Simulation summary

Within rev-vdW-DF2, H2O2 adsorbed on Rh(111) precovered with 6.0 Cl per nm² (1.01 nm² cell) (remark: an adsorbed state may be short-lived) is found to have a net Bader charge on the adsorbate of 0.03 e, a work function change on adsorption of -0.18 eV and a highest harmonic wavenumber of the adsorbate of 3497 cm-1.

HCl on Ru/Si-terminated CsCl-type RuSi(110) precovered with 3.1 Cl atoms per square nanometre (0.97 nm² surface supercell) was studied in rev-vdW-DF2 (remark: an adsorbed state may be short-lived), where its net Bader charge on the adsorbate equals 0.05 e, its work function change on adsorption equals -0.25 eV and its highest harmonic wavenumber of the adsorbate equals 2594 cm-1.